Calculations on Si-H bond cleavage in SiH(SiH3)2-H (Si cluster model) by aqueous F⁻ (1 M etchant, 6 more waters treated explicitly, direct channel with no intermediate adduct, distinct from the lowest-lying path found) with ωB97M-V/C-PCM//B3LYP-D4 (remark: this method missed its lab check) yield a ΔG‡(25 °C, largest rise from reactants or any earlier minimum) of 127.2 kJ mol⁻¹. With DD-PBE0, we obtain for diffusion of the pair of substitutional Ge and a vacancy on Si sites along the Σ13 (510)[001] symmetric tilt grain boundary in diamond-cubic Si (charge state of the defect: 0) (remark: not checked against measurements) a segregation energy relative to the same defect in bulk Si (negative = favorable) of -1.53 eV. Calculations on interstitial Co in Si2N2O (Cmc21) (in the lowest form on its migration path) with r²SCAN (remark: a rival form or path lies close; the supercell may bias an open shell's anisotropy; not checked against measurements) yield a lowest principal value of the force dipole tensor at defect charge q = +1, Fermi level at the top of the valence band (positive when it dilates the crystal) of -7.4 eV, a middle of the three eigenvalues of the elastic dipole P, charge state q = +1, Fermi level pinned at the VBM, P > 0 for expansion of -6.3 eV and a largest principal value of the elastic dipole tensor in charge state +1 with the Fermi level at the VBM (positive for lattice expansion) of -3.6 eV. Calculations on the band of the C-C stretch of CH3 bonded to C (one mode per cell) at the reacting site after the step O-MoCl4* + AlEt3 → O-MoEtCl3* + AlEt2Cl (earlier: MoCl5 binds at O-H and loses Cl as HCl) on α-cristobalite SiO2(101) with 4.9 single silanols per nm² (1.6 nm² cell) with rev-vdW-DF2 (remark: not checked against measurements; the product may have lower forms) yield an IR intensity per cell with the field normal to the surface of 3.7 km/mol. With r²SCAN, we obtain for an O atom (neighbours In at 2.06 Å (which has 5 O), In at 2.14 Å (5 O), In at 2.36 Å (6 O), In at 2.42 Å (6 O); 3.62 Å from the defect) at an O vacancy (charge +2; the missing O was bonded to 4 In; nearest metals In at 2.1 Å, In at 2.2 Å, In at 2.4 Å, In at 2.6 Å and In at 3.5 Å) in amorphous In-Ga oxide (In:Ga = 3:1) (remark: such values missed their lab check; a learned potential made the glass; the structure isn't a minimum in HSE06) an electric quadrupole coupling constant C_Q of the O-17 nucleus of -2.68 MHz and an asymmetry parameter η of the electric field gradient tensor of 0.69. Calculations on near-interfacial oxygen vacancy in the HfO2/Ge(001) system (1.1 Å into the amorphous HfO2 from interface 2, the lower (001) face of Ge against HfO2, at a site bonded to 1 Ge + 1 Hf) with r²SCAN (remark: one site in one model; shallow levels aren't counted; includes a wider rearrangement of the stack; a nearby site is lower; a lower state of another sort isn't counted) yield a charge state stable for all Fermi levels in the Ge band gap of 0.00 e. With RPBE//rev-vdW-DF2, we obtain for the loss of one H atom from adsorbed N2H4 to the Ru(0001) surface, leaving NH2NH* and H*, at a C2H5 precoverage of 5.9 per nm² (in-plane cell area 1.02 nm²) (remark: not checked against measurements) a ΔE of reaction with adsorbates at infinite separation of -0.81 eV. With r2SCAN ΔSCF on r2SCAN+rVV10 geometries, we obtain for a C atom (bonded to 3 H and N; one of 2 alike) of intact adsorbed HNMe2 on clean monoclinic ZrO2(-111) slab (adsorbed at an areal density of 0.75/nm²) (remark: its lab check passed, but had no case like this) a binding energy Eb of the carbon 1s level with respect to the vacuum level of the surface without adsorbates (calibrated to one measured line) of 291.22 eV. With rev-vdW-DF2, we obtain for interstitial O in the subsurface region of the Si-terminated h-MoSi2(10-11) surface (O areal density 1.4 nm⁻², energetically preferred site in the top 2.15 Å of the solid) (remark: this method missed its lab check on pure metals; a host atom moved far off its site) a ΔE_abs of O vs. gas-phase H2O − H2 (negative = exothermic) of 1.29 eV and a ΔE relative to on-surface O of 2.35 eV. With RPBE//rev-vdW-DF2, we obtain for adsorbed Rh(C2H4)2(acac) on rhodium (111) carrying 5.7 NH/nm² (1.57 nm² cell, acac: acetylacetonate) (remark: the same calculation in rev-vdW-DF2 missed its lab check on clean surfaces; it may split as it lands; it binds differently on the clean surface) a change in adsorbate binding energy from the clean surface (positive = weakened, negative = strengthened) of -0.08 eV. With r2SCAN ΔSCF, we obtain for an O atom (bonded to 1 Zr at 2.12 Å, 2 W at 2.15 to 2.17 Å and 1 La at 2.53 Å; bonded to the added La; 1.5 Å outside the electrode's outer plane that the polarization points towards) at La on Zr's site (2.7 Å into the orthorhombic Hf0.5Zr0.5O2 from the electrode's outer plane that the polarization points towards) in a stack of slab of orthorhombic Hf0.5Zr0.5O2 between the (001) faces of two tungsten electrodes, with a further 6.0 O atoms per square nanometre (remark: atoms' shifts narrowly missed their lab check; one small model of the interface; the stack has a lower, rebuilt form; includes a wider rearrangement of the stack; the oxide's binding energies are probably too high) a Fermi-level-referenced O 1s binding energy (calibrated with one measured line) of 530.67 eV. With RPBE//rev-vdW-DF2, we obtain for (CH3)2NNH2* dissociation to CH3N(CH2)NH2* + H* on F/Mo(110) with 10.7 F atoms/nm² (in-plane cell area 1.12 nm²) (remark: the layer rearranges into a higher form than its reference, and a lower one may exist; the layer has a lower arrangement that the search missed; the barrier may be too high, as the path starts above the reactants' lowest state) a reaction barrier measured from the adsorbed reactant of 0.93 eV. Calculations on a threefold-coordinated Si with two O and one Si neighbours and an unpaired dangling bond, near the SiO2/Si(001) interface (model 2) (0.9 Å into the amorphous SiO2 from interface 1, total charge 0, reaction: Si-F + H2O → Si-OH + HF) with r2SCAN+rVV10 + transition-state theory with a kT/h prefactor (remark: one path at one site in one model; the products have a lower arrangement; not checked against measurements) yield a zero-point-corrected log10 of the reverse reaction rate in s⁻¹ at 125 °C of 2.1 and a zero-point-corrected log10 of the reverse reaction rate in s⁻¹ at 400 °C of 6.8. With LAK on r2SCAN geometries, we obtain for an O atom (bonded to 4 Zn; 2.97 Å from the defect) (the higher in coupling of 2 such) at an O vacancy with one H 2.3 Å away (charge -1; as H on metal; the missing O was bonded to 1 Ga and 3 Zn; the metals nearest to the vacant site are Zn at 1.3 Å, Ga at 1.5 Å, Zn at 2.0 Å, Zn at 2.4 Å and Zn at 3.5 Å) in amorphous Ga-Zn-O with Ga:Zn = 1:5 (remark: such values missed their lab check; a learned potential made the glass; metals trap two of the electrons, and in HSE06 such forms are almost never as stable as charge +1) an electric quadrupole coupling constant C_Q of the O-17 nucleus of 3.38 MHz. With rev-vdW-DF2//r2SCAN+rVV10, we obtain for bare Au(100) following chlorine adsorption, 0.7 × 10¹⁴ cm⁻² Cl added (surface area of 1.34 nm² per cell) (remark: r2SCAN+rVV10 missed its lab check on level shifts) a Φ of 5.51 eV and a work function change relative to the unmodified surface of 0.20 eV. Calculations on dissolved Sb in Cu (Fm-3m) with RPBE on r2SCAN geometries (remark: the same calculation in r2SCAN missed its lab check on differences between solutes) yield an equilibrium vacancy-mechanism diffusion activation energy Q, measured from its lowest-energy site of 1.36 eV.